Calculated properties

With harmonic transition-state theory on r2SCAN+rVV10//rev-vdW-DF2, we obtain for the decomposition of surface-bound Si2H6 to surface-bound SiH3SiH2 and H on Ir(211) with 12.8 coadsorbed F atoms per nm² (supercell area of 1.09 nm²) (remark: the same calculation in rev-vdW-DF2 missed its lab check on clean surfaces' barriers; the layer rearranges into a higher form than its reference, and a lower one may exist; a pose with a barely broken bond is lower; an adsorbed state may be short-lived; it may split as it lands; the barrier may be too low, as DFT didn't follow the whole path; an earlier saddle may be higher) a lg(k_fwd/s⁻¹) at 200 °C of 11.6, a lg(k_fwd/s⁻¹) at 300 °C of 11.9 and a lg(k_fwd/s⁻¹) at 400 °C of 12.1.

With LDA, we obtain for AlN in the NaCl (B1) structure containing 8.33% gallium and 8.33% lanthanum on the metal sites (fully relaxed, single Al40Ga4La4N48 SQS) (remark: the same calculation in r2SCAN+rVV10 missed its lab check) a total energy difference with respect to the wurtzite phase of 395.7 meV per formula unit.

Calculations on cleavage through a sheet of In on Si sites in the (001) plane of MoSi2 [I4/mmm] (C11b structure, 2.44 In per nm² or 1 per 4 primitive cells of the plane, neutral cell, cut between atomic planes 1.33 Å apart, with Si outermost on both sides) with PBEsol on rescaled r2SCAN geometries (remark: not checked against measurements; may be of another magnetic state) yield a change in relaxed ideal work of fracture per In atom (energy at the new surface minus that in the bulk, negative if embrittling) of -2.29 eV, a relative change in relaxed W_sep vs. the pure crystal of -17.1 % and a relaxed work of separation W_sep (both surfaces combined) of 4.37 J m⁻².

With PBEsol ΔSCF on r2SCAN+rVV10 geometries, we obtain for a surface Mo atom (bonded to O and 10 Mo, and to O of the adsorbate; 1.1 Å below the adsorbate-free surface's top heavy atom) beside reacted BuPO3H2 (split into C4H10O3P (on Mo) and H (on O)) on Mo(110)-(2×1)-O (θ = 1/2, 3-fold hollow sites) (surface coverage 0.55 nm⁻²) (remark: its lab check passed, but had no case like this; other products may be lower) an E_B(Mo 3d5/2) (E_F = 0, calibrated to one experimental line) of 228.19 eV and a Mo 3d5/2 BE shift from the substrate signal of 0.30 eV.

Calculations on an H atom (neighbours In at 1.87 Å (which has 5 O), In at 2.04 Å (4 O); nearest O at 2.60 and 2.70 Å; H at 2.28 Å) at an O vacancy holding two H (charge 0; as two H on metals; the missing O was bonded to 4 In; nearest metals In at 2.1 Å, In at 2.2 Å, In at 2.3 Å, In at 2.4 Å and Ga at 3.2 Å) in amorphous multicomponent oxide with In, Ga and Zn cations in a mole ratio of 4:1:1 with LAK on r2SCAN geometries (remark: such values missed their lab check, which had only other elements; a learned potential made the glass) yield a ²H C_Q of 0.059 MHz and an EFG tensor asymmetry of 0.07.

Calculations on the reaction C2H5* + H* → C2H6(g) (recombinative desorption) at two bonded surface atoms (In-C2H5 and Sb-H) on otherwise uncovered (110) surface of InSb (1.80 nm² supercell) with transition-state theory on ωB97M-V//r2SCAN+rVV10 (remark: r2SCAN+rVV10 missed its lab check on barriers) yield a log10 of the rate constant in s⁻¹ at 300 °C of -0.2, a log10 of the rate constant in s⁻¹ at 400 °C of 1.7 and a log10 of the rate constant in s⁻¹ at 500 °C of 3.2.

With PBEsol on r2SCAN+rVV10 geometries, we obtain for a slab model of the tetragonal Hf0.5Zr0.5O2 (110) surface (P42/nmc, free-standing, 2 cation layers) (indexed on a 3.6 × 3.6 × 5.2 Å cell, Hf and Zr in alternate planes, in-plane lattice relaxed, with areas as cut, bare) (remark: not checked against measurements; the film left that phase as it relaxed, and what it became depends on the search) a slab energy in excess of the bulk crystal divided by the total area of both surfaces of 0.686 J m⁻², a relative energy ΔE referenced to monoclinic P21/c bulk of 668.1 meV per cation and an abs(E_vac(top face) − E_vac(bottom face)) of 0.00 eV.

With r2SCAN with semicore states, we obtain for an O atom (bonded to 2 In and 2 Ga at 1.99 to 2.23 Å) in indium gallium oxide (amorphous, 1 In per 1 Ga) (no defects, quench #7) (remark: such values missed their lab check; a learned potential made the glass) an oxygen-17 quadrupolar coupling C_Q of 1.97 MHz.

With HSE06, we obtain for F on O's site next to Li on Ga's site in beta-Ga2O3 [C2/m] (charge +2, spin 3/2, on the Ga site with 4 O at a mean 1.84 Å and the O site with 4 Ga at a mean 2.01 Å, about Cs symmetry, nucleus: F with 1 Li at 1.79 Å and 1 Ga at 2.10 Å, part of the defect, 3.24 Å from the atom with the most spin) (remark: the ground state is unsure) a net unpaired spin inside the atomic Voronoi polyhedron of -0.001 electrons.

Calculations on the reaction In-O + H2S → In-SH + H-O of one molecule with one In-O bond in In2O3 glass (final state of the reaction at one typical site: 2.14 Å bond, attacked In with 6 O neighbors, leaving O with 3 In neighbors, angles to the bond 100° and 118°) with r2SCAN+rVV10 (remark: a learned potential made the glass; other bonds change too; the molecule falls apart with no barrier; the attacked bond doesn't fully break) yield an In–O distance for the scissile bond (attacked to departing atom) of 2.31 Å, an internuclear distance r between the attacked indium and the sulfur of the attacking molecule of 2.45 Å, a distance between the S of the molecule and the transferred H of 3.02 Å and a distance between the leaving O and the transferred H of 0.97 Å.

Calculations on an In atom (bonded to 6 O at 2.14 to 2.28 Å) in amorphous multicomponent oxide with In, Ga and Zn cations in a mole ratio of 2:1:3 (no defects, quench #6) with LAK on r2SCAN geometries (remark: such values missed their lab check, which had only other elements; a learned potential made the glass) yield a ¹¹⁵In quadrupolar coupling constant C_Q of -106 MHz.

Calculations on a Si dangling bond (backed by three C) with added O near the interface of nitrided SiO2 on the polar faces of 4H-SiC (d = 0.7 Å into 4H-SiC, interface 1, 4H-SiC (0001) (Si face)/nitrided SiO2) with HSE06 (remark: one site in one model; the passivant also bonds to other atoms) yield a total spin magnetic moment (q = +1) of 0.00 μB, a nearest-neighbour distance of the O atom (O–N), q = +1 of 1.467 Å and an intrinsic atomic orbital charge, O atom, q = +1 of -0.54 e.

With DD-PBE0 on HSE06 geometries, we obtain for an In-for-Hf substitution in HfO2 [Pca21] (charge +1, spin 1, about C1 symmetry, nucleus: In with 7 O at 2.06 to 2.44 Å, part of the defect, 2.33 Å from the atom with the most spin) (remark: a lower, rearranged state exists; the electron may be partly the host's own) an indium-115 quadrupole coupling constant eQV_zz/h of -182 MHz and a net unpaired spin inside the atomic Voronoi polyhedron of -0.002 electrons.

Calculations on an O atom (bonded to 4 Zn at 1.91 to 2.05 Å) (the lower in coupling of 2 such) in gallium zinc oxide (amorphous, 1 Ga per 5 Zn) (no defects, quench #6) with r2SCAN with semicore states (remark: such values missed their lab check; a learned potential made the glass) yield an oxygen-17 quadrupolar coupling C_Q of 1.76 MHz.

With r2SCAN, we obtain for F at the Σ3 (112) symmetric tilt boundary with a [1-10] tilt axis in fcc copper (substituted for Cu, areal solute concentration 6.39 atoms/nm²) (remark: the solute changed the boundary's structure) a shortest F–Cu interatomic distance of 2.00 Å, a q_Bader(F solute) of -0.74 e and an extra boundary-normal displacement of the grains compared with the clean boundary (positive = expansion) of 0.08 Å.

With B3LYP-D4/C-PCM, we obtain for the first transition state in the aqueous cleavage of the Si-O bond of Si(OSiH3)2F-OSiH3 (a cluster model of SiO2) by water (helped by acetic acid) (3 further explicit waters, etchant at 1 mol/L, associative path; at this point: Si-O forms) a length of the Si–O bond to the leaving group of 1.621 Å, an imaginary frequency (absolute value) of 132 cm⁻¹, a length of the forming Si–O bond of 2.337 Å and an attack angle relative to the bond to the leaving group of 82 degrees.